Calculated properties

Within ωB97M-V/SMD//B3LYP-D4 with 12 explicit outer waters, the aqueous [Y(C2H4O7P2)(H2O)4]⁻ ion (capped trigonal prismatic, singlet, ligand bound by 3 phosphoryl O, protonated at alcohol O; ligand, in any protonation state: 1-hydroxyethane-1,1-diphosphonate) is found to have a total intrinsic atomic orbital charge on the outer waters of -0.26 e.

Within DFT (r2SCAN), an O atom (bonded to 2 In and 2 Zn; 3.84 Å from the defect) at an O vacancy (charge 0; the missing O was bonded to 3 In and 1 Zn; nearest metals In at 1.8 Å, In at 2.0 Å, Zn at 2.5 Å, In at 2.7 Å and In at 3.5 Å) in amorphous In-Zn oxide (In:Zn = 1:3) (remark: not checked against measurements; a learned potential made the glass; it may ionize in a larger cell; with the core hole its sign may differ) is found to have an initial-state O 1s binding-energy shift (relative to its element's mean in the defect-free film) of 0.00 eV and an initial-state O 1s binding-energy shift (relative to the same atom without the defect) of -0.16 eV.

substrate-free 1L 2H-WSe2 with one Nb adatom was studied in rev-vdW-DF2 (remark: the same atoms are lower as another defect; such values missed their lab check), where its transition level above valence band (0/-1) equals 1.14 eV, its transition level below conduction band (0/-1) equals 0.46 eV and its transition level relative to the vacuum level (0/-1) equals -4.18 eV.

Within hybrid DFT (HSE06), N_O near the a-Al2O3/a-InGaZnO4 interface (0.6 Å from interface 2 in a-InGaZnO4, coordinated by 1 Al, 1 Ga and 1 In) (remark: one site in one model) is found to have a net spin moment (charge state +1) of 0.00 μB, a length of the N atom's shortest bond, to O (charge state +1) of 1.545 Å and an intrinsic atomic orbital (IAO) charge of the N atom (charge state +1) of -0.60 e.

thermal ALD of Ni2Si on Ni-terminated δ-Ni2Si(100) (axes b < a < c) from Ni(EtCp)2, then SiHCl3, then H2 (doses: 10 Pa for 2 s then 100 Pa for 10 s then 100 Pa for 10 s, with 5 s purges) was studied in a mean-field microkinetic model on rev-vdW-DF2 (worse than guessing on published processes) (remark: this model missed its lab check; growth from the precursor alone may be false; the model has no sink for the precursor's carbon, so any that stays limits growth; by-products leave only because the model's crowding weakens their binding; self-limited growth; the amount may depend on the film's assumed reach; growth that counts as self-limited may still rise with the dose), where its net Ni growth per cycle (400 °C) equals 22 atoms/nm².

Within PBEsol ΔSCF on r2SCAN+rVV10 geometries, a C atom (in a molecule with no bond to the surface; bonded to 3 H and C; one of 2 alike) of intact adsorbed Ru(EtCp)2 on hydroxylated monoclinic HfO2(-111), with 2.3 terminal OH and 2.3 bridging OH per nm² (coverage 0.76 per nm²) (remark: not checked against measurements) is found to have a core-level C 1s binding-energy shift (relative to C bonded to 3 H and C in gaseous Ru(EtCp)2) of -0.52 eV.

A recoiling Ga atom in InGaAs2 (CuAu-ordered zinc blende structure, bonded to 4 As, 144-atom cell at 0 K, kicked about 3° off [001], 55° from pointing at a bonded neighbour, on a line that passes 1.9 Å from the As atom 4.6 Å ahead) was studied in r2SCAN molecular dynamics (remark: not checked against measurements; from the kinematics of one head-on collision with a free atom), where its minimum Xe ion energy to give the threshold recoil (for any lasting damage) equals 15.1 eV and its minimum electron energy to give the threshold recoil (for any lasting damage) equals 329 keV.

Within RPBE//rev-vdW-DF2, the decomposition of surface-bound MoF6 to surface-bound MoF5 and F on Mo(110) with 14.3 coadsorbed Al atoms per nm² (1.12 nm² surface supercell) (remark: an adsorbed state may be short-lived; the saddle is mainly another motion than the bond's breaking) is found to have an activation barrier from the adsorbed reactant of 0.24 eV.

A Ga atom (bonded to 4 O; 3.83 Å from the defect) at an O vacancy with one H 2.3 Å away (charge -1; as H on metal; the missing O was bonded to 3 In; the metals nearest to the vacant site are In at 1.5 Å, In at 1.9 Å, In at 2.3 Å, In at 3.1 Å and In at 3.5 Å) in amorphous mixed oxide of indium, gallium and zinc in the atomic proportions 10:1:1 was studied in HSE06 on r2SCAN geometries (remark: such values missed their lab check; a learned potential made the glass; it may ionize in a larger cell; metals trap two of the electrons, and in HSE06 such forms are almost never as stable as charge +1; the sign means little, as η is near 1), where its quadrupole coupling C_Q of ⁷¹Ga equals 14.7 MHz.

Within HSE06 (partly with r2SCAN force constants) + T-matrix and Boltzmann transport, Be on Ga's site in beta-Ga2O3 [C2/m] (tetrahedral Ga site, charge +1, no free-carrier scattering, 1e20 defects/cm³, averaged over directions) (remark: the same calculation in r2SCAN missed its lab check on dopants that give free carriers; the defect's scattering is probably a little low) is found to have a lattice thermal conductivity at 300 K (free paths limited by boundaries to 20 nm) of 4.73 W/(m K), a lattice thermal conductivity at 300 K (free paths limited by boundaries to 100 nm) of 7.08 W/(m K) and a lattice thermal conductivity at 300 K (free paths limited by boundaries to 1000 nm) of 10.4 W/(m K).

The reaction In(SCH3)* + 2 F* → In vacancy + InF2(SCH3)(g) at a top In atom (originally bonded to 6 F) on InF3(01-12) (1.17 nm² cell) was studied in r2SCAN+rVV10 (remark: not checked against measurements), where its desorption energy of the etch product equals 4.88 eV.

Tc on the Zr site in baddeleyite (zirconia) (spin state with total moment 3 μB for defect charge 0 and 2 μB for defect charge -1) was studied in DD-r2SCAN (remark: such values missed their lab check), where its relaxation energy (charge 0, from the geometry of charge -1) equals 0.87 eV, its Huang Rhys factor (charge 0, from the geometry of charge -1) equals 14, its effective phonon energy (charge 0, along the 0/-1 configuration coordinate) equals 57 meV, its relaxation energy (charge -1, from the geometry of charge 0) equals 0.84 eV, its Huang Rhys factor (charge -1, from the geometry of charge 0) equals 14 and its effective phonon energy (charge -1, along the 0/-1 configuration coordinate) equals 55 meV.

Sr-Ti co-doped h-BN-like GaN (4.17% Sr, 4.17% Ti of cation sites), constrained to be planar (cell and ions relaxed to zero stress, single Ga44Sr2Ti2N48 SQS cell) was studied in DFT-PBEsol (remark: not checked against measurements), where its lattice constant a equals 3.354 Å and its lattice constant c equals 4.706 Å.

H3O⁺-assisted hydrolysis of Hf(OH)F2–OHf(OH)3 (a cluster mimicking HfO2) at the Hf–O bond in water (hydrolysis reaction, 3 additional explicit waters, etchant concentration 1 mol/L) was studied in ωB97M-V/SMD//B3LYP-D4 (remark: this method missed its lab check; the change with temperature is unreliable; the metal has fewer neighbors than in many solids, so may react far more easily than its film; the metal may hold too few waters; ωB97M-V's barriers on metals are below measured ones; forms with a further bridge, which can be much lower, were left out), where its Gibbs energy barrier at 80 °C (largest rise from the reactants or any minimum reached first) equals 70.4 kJ/mol, its log10 of the Eyring rate per bond in s⁻¹ (80 °C, 1 mol/L of etchant) equals 2.4, its Gibbs energy barrier at 160 °C (largest rise from the reactants or any minimum reached first) equals 71.6 kJ/mol and its log10 of the Eyring rate per bond in s⁻¹ (160 °C, 1 mol/L of etchant) equals 4.3.

Within PBE0-D3(BJ)/SMD//B3LYP-D4, the aqueous cleavage of the Si-O bond of Si-OH at a corner of the cage Si4O6, whose other corners bear H (a cluster model of SiO2) by water (3 further explicit waters, in pure water, associative path) (remark: this method missed its lab check) is found to have a Gibbs energy of the reactant complex relative to the separated reactants (25 °C) of 8.0 kJ/mol, a Gibbs energy of the first transition state relative to the separated reactants (Si-O forms, 25 °C) of 41.4 kJ/mol, a Gibbs energy of the first intermediate relative to the separated reactants (adduct, 25 °C) of 24.9 kJ/mol, a Gibbs energy of the second intermediate relative to the separated reactants (adduct, 25 °C) of 42.8 kJ/mol, a Gibbs energy of the third intermediate relative to the separated reactants (adduct, 25 °C) of 25.7 kJ/mol and a Gibbs energy of the fourth transition state relative to the separated reactants (Si-O breaks, 25 °C) of 35.5 kJ/mol.

Within rev-vdW-DF2, one Ti atom replacing one Al atom 2.9 Å under the Al-terminated (100) face of NiAl (remark: this method missed its lab check on pure metals) is found to have a segregation energy (from the like site 5.7 Å deep, negative if this site is favored) of -0.17 eV.

Within PBE0-D3(BJ)/SMD//B3LYP-D4, aqueous-phase Si–N bond breaking by H3PO4 in silicon nitride modeled by the SiF3-N(SiH3)2 cluster (1 extra explicit H2O, 1 M etchant, associative mechanism) (remark: this method missed its lab check) is found to have a Gibbs energy of the product complex relative to the separated reactants (25 °C) of -18.6 kJ/mol.

the cleavage of the Sn–O bond by H3PO4 in water for the Sn(OH)-OSnOH cluster model of SnO (plus 3 explicit H2O, etchant conc. 1 M, route beginning with attachment of the incoming group to the metal) was studied in ωB97M-V/SMD//B3LYP-D4 (remark: this method missed its lab check; the change with temperature is unreliable; rough, as its top isn't a saddle; the metal has fewer neighbors than in many solids, so may react far more easily than its film; the metal may hold too few waters; ωB97M-V's barriers on metals are below measured ones; forms with a further bridge, which can be much lower, were left out), where its Gibbs energy barrier at 80 °C (largest rise from the reactants or any minimum reached first) equals 30.5 kJ/mol, its log10 of the Eyring rate per bond in s⁻¹ (80 °C, 1 mol/L of etchant) equals 8.4, its Gibbs energy barrier at 160 °C (largest rise from the reactants or any minimum reached first) equals 33.5 kJ/mol and its log10 of the Eyring rate per bond in s⁻¹ (160 °C, 1 mol/L of etchant) equals 8.9.

A Ga atom (bonded to 4 O at 1.86 to 1.99 Å) in amorphous mixed oxide of indium, gallium and zinc in the atomic proportions 3:1:1 (quenched, defect-free, sample ID 8) was studied in HSE06 on r2SCAN geometries (remark: such values missed their lab check; a learned potential made the glass), where its quadrupole coupling C_Q of ⁷¹Ga equals 14.3 MHz.

the H3O⁺ acid-hydrolysis intermediate of Si(OH)F2-OSiH3 (SiO2 cluster) on the path to aqueous Si-O bond cleavage (no further explicit waters, etchant at 1 mol/L, associative path; at this point: adduct) was studied in B3LYP-D4/C-PCM, where its Si-O distance (bond to the leaving group) equals 1.837 Å.

Within r2SCAN+rVV10, Re3/Cu(100) (most stable isomer not lying flat on the surface) is found to have a shortest Re-Re distance within the cluster of 2.28 Å, a shortest distance to a surface Cu atom of 2.48 Å, a net Bader charge on the cluster of 0.26 e, a net Hirshfeld spin moment on the cluster of 0.7 μB and an adhesion energy against the free cluster frozen in this shape (positive if bound) of 7.65 eV.

Interstitial S diffusion in hexagonal tantalum disilicide (TaSi2) [P6_222] (resting state: S_Si + kicked-out Si, values at the highest TS for 3D diffusion, S coordination: 4 Si + 2 Ta, off-lattice host Si) was studied in DFT (r2SCAN), where its Bader charge of S equals -1.74 e and its Bader volume of S equals 15.9 Å³.

Within r2SCAN+rVV10, t-phase Hf0.5Zr0.5O2 (P42/nmc) with 6.25% Na (cation-site basis) and 4.69% compensating O vacancies (O-site basis) (cell and ions relaxed to zero stress, single Hf15Zr15Na2O61 SQS cell) (remark: not checked against measurements; the tetragonal cell is distorted, and is tetragonal only on average) is found to have a Hill bulk modulus of 192 GPa and a Hill shear modulus of 69 GPa.

an AbA–CaC–BcB–CaC–AbA–BcB-stacked 6-layer MoS2 (site order: bottom to top, uppercase = anion) was studied in rev-vdW-DF2 (remark: not checked against measurements), where its mean electrostatic potential at layer 2's atoms minus layer 1's (from the bottom) equals 71.6 mV, its mean electrostatic potential at layer 3's atoms minus layer 2's (from the bottom) equals 62.3 mV, its mean electrostatic potential at layer 4's atoms minus layer 3's (from the bottom) equals -62.2 mV, its mean electrostatic potential at layer 5's atoms minus layer 4's (from the bottom) equals -63.5 mV and its mean electrostatic potential at layer 6's atoms minus layer 5's (from the bottom) equals -71.6 mV.

Within hybrid DFT (HSE06), a C atom (bonded to 1 P at 1.92 Å and 3 Si at 1.92 to 1.95 Å; bonded to the added P; 1.2 Å into the 4H-SiC from the interface at the Si face (0001) of 4H-SiC) at a Si dangling bond (backed by three C) with P in place of the Si (charge 0; 0.5 Å into the 4H-SiC from the interface at the Si face (0001) of 4H-SiC) in a stack of SiO2 on the polar faces of 4H-SiC (model 3) (remark: one small model of the interface) is found to have an intrinsic-atomic-orbital (IAO) charge of C (ground state) of -0.95 e.

Within DFT (r2SCAN), orthorhombic titanium disilicide (TiSi2) [Fddd] (C54 structure, b < a < c, uniaxial strain perpendicular to (010), in-plane lattice parameters fixed) (remark: not checked against measurements; in r2SCAN an instability sets in before the peak) is found to have an ideal strength in uniaxial strain (first peak of the true stress) of 29.6 GPa, an engineering tensile strain at the peak stress of 19.4 % and a ratio of the ideal strength to the longitudinal modulus of 0.088.

Within optB88-vdW on rev-vdW-DF2 geometries, an ordered monolayer of the phosphonic acid C11H25O4P (R-PO(OH)2 → RPO3H* + H*, R = 11-hydroxyundecyl, H* on a surface anion) on uncovered (110) surface of TiO2 with the rutile structure (2.61 molecules/nm², 1 per cell) (remark: not checked against measurements; sensitive to the slab's thickness) is found to have a reaction energy per molecule (from the uncoated surface and the gas, negative if favourable) of -3.98 eV.

Within r2SCAN ΔSCF, an O atom (of a hydroxyl; neighbours Ga at 1.94 Å (which has 5 O), Ga at 2.02 Å (5 O); H at 0.974 Å; 0.97 Å from the defect) at interstitial H (charge +1; as a hydroxyl; nearest metals Ga at 2.4 Å, Ga at 2.5 Å, Ga at 2.9 Å, In at 3.0 Å and Ga at 3.1 Å) in non-crystalline In-Ga oxide of metal composition In:Ga = 1:5 (remark: a learned potential made the glass; includes a lasting rearrangement of the glass; without the cell's charged background, about 0.2 eV higher per unit of positive charge) is found to have a core-level O 1s binding-energy shift (relative to its element's mean in the defect-free film) of 1.20 eV.

Within LAK on r2SCAN geometries, an O atom (bonded to 3 In; 3.29 Å from the defect) at an O vacancy holding two H (charge 0; as two H on metals; the missing O was bonded to 2 In and 1 Ga; nearest metals Ga at 1.8 Å, In at 2.1 Å, In at 2.5 Å, Ga at 3.0 Å and Zn at 3.0 Å) in amorphous In-Ga-Zn oxide (In:Ga:Zn = 2:3:1) (remark: such values missed their lab check; a learned potential made the glass) is found to have a quadrupole coupling C_Q of ¹⁷O of 5.51 MHz.

Within r2SCAN+rVV10, the reaction O-H* + SiHMe(OEt)2 → O-SiHMe(OEt)* + EtOH (first ligand exchange) on OH-terminated α-cristobalite SiO2(101) with 4.9 OH nm⁻² as single silanols (1.63 nm² surface cell) (remark: charges from the smooth valence density) is found to have a Bader charge of the reacting H atom at the transition state of 0.66 e and a Bader charge of the reacting Si atom at the transition state of 2.98 e.

Interstitial P diffusion in cubic yttrium oxide [Ia-3] (path: the lowest for long-range travel, charge -1) was studied in DFT (r2SCAN) (remark: a rival form or path lies close; not checked against measurements), where its migration barrier at a hydrostatic volume change of -1.5% equals 1.216 eV, its migration barrier at a hydrostatic volume change of +1.5% equals 1.105 eV, its migration barrier at -2% biaxial strain in the (001) plane in the most favourable orientation equals 1.294 eV, its migration barrier at +2% biaxial strain in the (001) plane in the most favourable orientation equals 1.041 eV, its migration barrier at -1% strain under uniaxial stress along [110] in the most favourable orientation equals 1.190 eV and its migration barrier at +1% strain under uniaxial stress along [110] in the most favourable orientation equals 1.169 eV.

Zr(CH3C(CH2)CH3)Cl3* → ZrCl3* + CH3C(CH2)CH3* on the Al-terminated D0_23-ZrAl3(110) surface was studied in RPBE//rev-vdW-DF2 (remark: this method puts whole depositions too far uphill), where its reaction energy (each species adsorbed separately) equals 0.21 eV.